{"formula": "Sr3Ti2VO9", "sg": "C2/m", "case": "(110) surface, ending in half a plane of O over SrTiO, from the bulk band edges", "xc": "r²SCAN+U", "VBM depth below vacuum [eV]": 5.5}
{"formula": "V2ZnO6", "sg": "Pbcn", "case": "electron self-trapping", "xc": "r²SCAN", "polaron binding energy [eV]": 0.35, "E_c − E_t [eV]": 0.95, "lattice distortion energy [eV]": 0.60, "activation energy for hopping [eV]": 0.10}
{"formula": "LiNbCl6", "sg": "R-3", "case": "Nb on Li's site", "xc": "HSE06", "remark": "The perfect crystal gains by a distortion that a defect or a carrier set off in another calculation, so it is probably unstable at 0 K, and these numbers are for the undistorted form", "trap level E_t − E_v (3+/4+) [eV]": 2.08, "trap depth E_c − E_t (3+/4+) [eV]": 1.05, "trap level E_t − E_v (2+/3+) [eV]": 2.51, "trap depth E_c − E_t (2+/3+) [eV]": 0.62}
{"formula": "Li4TaNb3O12", "sg": "R3", "case": "F on O's site, site 9b at 0.01 0.38 0.47", "xc": "HSE06", "remark": "further charges may be stable", "emission FWHM at room temperature for hole capture in charge state 0 [eV]": 0.71}
{"formula": "Zr4O", "sg": "R-3", "case": "(0001) surface, ending in half a plane of O over 3 Zr, O, 3 Zr and O and, on the other side, ending in half a plane of O over 3 Zr and 3 Zr", "xc": "r²SCAN", "average surface energy of the two slab faces [J/m²]": 1.82, "mean tensile surface stress τ (in-plane average) [N/m]": 0.8}
{"formula": "(001) monazite-type YPO4 surface", "case": "top layer a half layer of O, then Y, from the bulk band edges", "xc": "r²SCAN", "conduction band minimum below the vacuum level [eV]": 1.5}
{"formula": "(100) Pb9O4Br10 surface", "sg": "P4/n", "case": "top layer Pb, then Br", "xc": "r²SCAN+rVV10", "isotropic part of the surface stress tensor (positive for tension) [N/m]": 0.2}
{"formula": "ferroelectric orthorhombic HfO2", "case": "Sr–Ta defect pair (Sr_Hf–Ta_Hf)", "xc": "HSE06", "remark": "some electrons of Sr_Hf–Ta_Hf(-4) may be the host's own", "pairing energy (Sr_Hf²⁻ + Ta_Hf²⁻ → (Sr_Hf-Ta_Hf)⁴⁻, energy released on pairing) [eV]": -0.10}
{"formula": "stannite GaZn2CuSe4", "case": "Fe atom occupying a Zn lattice site (Fe_Zn)", "xc": "r²SCAN with HSE06 band edges", "remark": "further charges may be stable", "trap level E_t − E_v (0/1+) [eV]": 0.51, "trap depth E_c − E_t (0/1+) [eV]": 1.29, "trap level E_t − E_v (1−/0) [eV]": 1.79, "trap depth E_c − E_t (1−/0) [eV]": 0.01}
{"formula": "Ga4SiO8", "sg": "C2/m", "case": "Cl atom occupying an O lattice site (Cl_O), site 4i at 0.35 0 0.54, in the growth that favours it most", "xc": "r²SCAN with HSE06 band edges", "E_form (E_F at midgap) [eV]": 1.18}
{"formula": "monoclinic ZnSiO3 pyroxene", "case": "Si–Zn antisite pair, charge: 0", "xc": "r²SCAN", "close anti-site pair energy [eV]": 2.21}
{"formula": "BiTaTi", "sg": "P4/nmm", "xc": "r²SCAN+rVV10", "ΔE_f [eV per atom]": -0.1}
{"formula": "Y2O3", "sg": "Ia-3", "case": "H migration by the interstitial mechanism, bixbyite, charge -1", "xc": "HSE06", "remark": "The lowest form's or the saddle's largest moves, in the smaller cell and then in HSE06, add up to over 0.8 Å, so HSE06's value is less sure", "migration barrier for 3D percolation [eV]": 1.61}
{"formula": "(331) vacancy-ordered double perovskite PdRb2Br6 surface", "case": "top layer 2 Br (out of RbBr3), then RbBr (out of RbBr3) and Pd", "xc": "r²SCAN+rVV10", "height of occupied surface states above the valence-band maximum (VBM) [eV]": 0.14, "isotropic part of the surface stress tensor (positive for tension) [N/m]": 0.1}
{"formula": "Al2Ca3Ge2", "sg": "Immm", "case": "Al–Ge antisite pair, charge: 0", "xc": "r²SCAN", "close anti-site pair energy [eV]": 0.71}
{"formula": "(11-20) MnSrF6 surface", "sg": "R-3m", "case": "top layer 2 F, then SrMnF2, from the bulk band edges", "xc": "r²SCAN+U", "conduction band minimum below the vacuum level [eV]": 6.0}